{"compound": "monoclinic La3Ca3As2PS3", "space_group": "Cm, #8", "method": "LAK", "remark": "doubtful: it includes the strain energy of another functional's geometry", "formation energy referenced to the R3m phases of CaLaAsS and CaLaPS [meV/atom]": 1.200}